We ran TM on cubic LiAg₃ZrSe₄ (P-43m) and found that its hole effective mass (harmonic mean over directions) is 0.602 m_e.

When monoclinic YScAl₂N₄ (C2/m) is calculated with r2SCAN, the hole effective mass (harmonic mean over directions) is 0.481 m_e.

When BaSrLa4Mg2O10 (I422) is calculated with r2SCAN+D3(BJ)-ATM (remark: doubtful), the hole effective mass (harmonic mean over directions) is 1.077 m_e.

We ran HSE06 on triclinic CuHg₂GaTeS₃ (P1) and found that its hole effective mass (harmonic mean over directions) is 0.274 m_e and its ΔH_mix relative to CuHg₂GaTe₄ (I-4) and CuHg₂GaS₄ (I-4) is 25.18 meV/atom.

When monoclinic InGa₂Al₃As₄Bi₂ (Cm) is calculated with HSE06 (remark: doubtful: the gap is so narrow that the bands may be inverted), the hole effective mass (harmonic mean over directions) is 0.098 m_e.

When triclinic ZrTi₃S₈ (P1) is calculated with mBJ, the hole effective mass (harmonic mean over directions) is 0.883 m_e.

We ran LDA on tetragonal Rb₂AsCl₅ (I4mm) (remark: doubtful) and found that its hole effective mass (harmonic mean over directions) is 1.793 m_e.

We ran mBJ on orthorhombic Ra₃SrTe₄ (Cmmm) and found that its hole effective mass (harmonic mean over directions) is 0.505 m_e.

We ran r2SCAN on RbNaAg2Se2 (P-3m1) and found that its hole effective mass (harmonic mean over directions) is 0.158 m_e.

When orthorhombic BaAgAsO₄ (Cmcm) is calculated with N12, the hole effective mass (harmonic mean over directions) is 1.710 m_e.

We ran r2SCAN on tetragonal CsAgTe (P4/nmm) (remark: doubtful) and found that its hole effective mass (harmonic mean over directions) is 0.576 m_e.

We ran GFN1-xTB (tight binding) on Cu2HgI4 (P-42m) (remark: doubtful) and found that its hole effective mass (harmonic mean over directions) is 1.581 m_e.

We ran r2SCAN on Mg3HgO4 (Pmmm) and found that its hole effective mass (harmonic mean over directions) is 1.058 m_e.

When Mg2Zn5Te7 (R3m) is calculated with PBEsol, the hole effective mass (harmonic mean over directions) is 0.269 m_e, the Voigt–Reuss–Hill shear modulus is 18.36 GPa, the Young's modulus (Voigt–Reuss–Hill average) is 48.50 GPa, the C11 is 72.38 GPa and the C12 is 33.39 GPa.

When tetragonal NaLiSrSiO₄ (I-4) is calculated with PBEsol, the hole effective mass (harmonic mean over directions) is 5.212 m_e, the Voigt–Reuss–Hill shear modulus is 45.34 GPa, the Young's modulus (Voigt–Reuss–Hill average) is 116.0 GPa, the max. Γ phonon freq. (computed cell) is 852.9 cm⁻¹, the ΔH_mix relative to Li₂SrSiO₄ (I-42m) and Na₂SrSiO₄ (I-42m) is -12.05 meV/atom and the Hill-averaged Poisson ratio is 0.279.

We ran PBEsol on rhombohedral Al₅P₂As₂Sb (R3m) (remark: doubtful: the gap is so narrow that the bands may be inverted) and found that its hole effective mass (harmonic mean over directions) is 0.280 m_e.